CHCH(CH)O(ads) → CHCHO(ads) + CH(ads) on Ir(100) | rev-vdW-DF2 (remark: not checked against measurements) | ΔE_rxn (species adsorbed separately) -1.27 eV